Calculations on the reaction Si2H6(g) → Si2H5* + H* (dissociative adsorption) at two neighbouring rebonded atoms at a step's foot (bare Ge and bare Ge) on otherwise H-covered Si(001)-(2×1) with SB steps (rebonded) (4.73 nm² cell) with transition-state theory on r²SCAN+rVV10 (remark: this method missed its lab check on barriers) yield a log10 of the rate in s⁻¹ per unoccupied site for gas-phase reactant at 1 Torr crossing the barrier at 400 °C of 4.1, a log10 of the rate in s⁻¹ per unoccupied site for gas-phase reactant at 1 Torr crossing the barrier at 600 °C of 3.6, a log10 of the rate in s⁻¹ per unoccupied site for gas-phase reactant at 1 Torr crossing the barrier at 800 °C of 3.3, a log10 of the rate in s⁻¹ per unoccupied site for gas-phase reactant at 1 Torr crossing the barrier at 1000 °C of 3.1, a base-10 logarithm of the rate constant (s⁻¹) at 400 °C, with the adsorbed state as the initial state of 11.4 and a base-10 logarithm of the rate constant (s⁻¹) at 600 °C, with the adsorbed state as the initial state of 11.5.

With transition-state theory on RPBE//r²SCAN+rVV10, we obtain for the reaction O-HfCl3* + HCOOH → O-HfCl2(O2CH)* + HCl (co-reactant's ligand exchange; following O-H* + HfCl4 → O-HfCl3* + HCl; the grafted Hf is bonded to one O and one OH of the surface) on hydroxylated α-cristobalite SiO2(101) with 4.9 single silanols per nm² (1.63 nm² cell) (remark: r2SCAN+rVV10 missed its lab check on barriers; the products lie above the transition state; the saddle may be that of another motion) a log10 of the rate in s⁻¹ per unoccupied site for gas-phase reactant at 1 Torr crossing the barrier at 100 °C of -2.8, a log10 of the rate in s⁻¹ per unoccupied site for gas-phase reactant at 1 Torr crossing the barrier at 200 °C of -2.0, a log10 of the rate in s⁻¹ per unoccupied site for gas-phase reactant at 1 Torr crossing the barrier at 300 °C of -1.4, a log10 of the rate in s⁻¹ per unoccupied site for gas-phase reactant at 1 Torr crossing the barrier at 400 °C of -1.0, a base-10 logarithm of the rate constant (s⁻¹) at 100 °C, with the adsorbed state as the initial state of 5.8 and a base-10 logarithm of the rate constant (s⁻¹) at 200 °C, with the adsorbed state as the initial state of 7.3.

With transition-state theory on rev-vdW-DF2//r²SCAN+rVV10, we obtain for the reaction Si2H6(g) → SiH3* + SiH3* (dissociative adsorption) at neighbouring atoms of two dimers in one row (bare Si and bare Si) on otherwise H-covered Si(001) with a (2×1) reconstruction (2.36 nm² cell) (remark: r2SCAN+rVV10 missed its lab check on barriers) a log10 of the rate in s⁻¹ per unoccupied site for gas-phase reactant at 1 Torr crossing the barrier at 400 °C of 3.5, a log10 of the rate in s⁻¹ per unoccupied site for gas-phase reactant at 1 Torr crossing the barrier at 600 °C of 3.2, a log10 of the rate in s⁻¹ per unoccupied site for gas-phase reactant at 1 Torr crossing the barrier at 800 °C of 3.1, a log10 of the rate in s⁻¹ per unoccupied site for gas-phase reactant at 1 Torr crossing the barrier at 1000 °C of 3.0, a base-10 logarithm of the rate constant (s⁻¹) at 400 °C, with the adsorbed state as the initial state of 10.6 and a base-10 logarithm of the rate constant (s⁻¹) at 600 °C, with the adsorbed state as the initial state of 10.9.

Calculations on the reaction SiHCl3(g) → SiHCl2* + Cl* (dissociative adsorption) at the two atoms of one dimer (bare Ge and bare Ge) on otherwise Cl-covered Ge(001) with a (2×1) reconstruction (2.56 nm² cell) with transition-state theory on RPBE//r²SCAN+rVV10 (remark: r2SCAN+rVV10 missed its lab check on barriers) yield a log10 of the rate in s⁻¹ per unoccupied site for gas-phase reactant at 1 Torr crossing the barrier at 300 °C of -8.9, a log10 of the rate in s⁻¹ per unoccupied site for gas-phase reactant at 1 Torr crossing the barrier at 400 °C of -7.5 and a log10 of the rate in s⁻¹ per unoccupied site for gas-phase reactant at 1 Torr crossing the barrier at 500 °C of -6.4.